Calculated properties

bismuth iron gallium oxide (Bi2FeGaO6) (No. 7) by derived from displacements and Berry phases for the dielectric response (r²SCAN+U) → mean polar phonon frequency 136 cm-1
GdFeO3 (R3c) by derived from displacements and Berry phases for the dielectric response (r²SCAN+U) → mean polar phonon frequency 206 cm-1